Simulation summary

When the C_{As}–Te_{As} center in gallium(III) arsenide (charge state 0) is calculated with r2SCAN, the Bader partial charge q on one gallium atom lying 1.4 Å from the defect center is 0.81 e, the 2-atom average of the Ga net atomic charge (Bader) at 2.8 Å from the defect center is 0.82 e, the 2-atom average of the Ga net atomic charge (Bader) at 3.4 Å from the defect center is 0.64 e, the Bader partial charge q on one gallium atom lying 3.9 Å from the defect center is 0.81 e, the 2-atom average of the As net atomic charge (Bader) at 4.4 Å from the defect center is -0.67 e and the Bader partial charge q on one gallium atom lying 4.5 Å from the defect center is 0.65 e.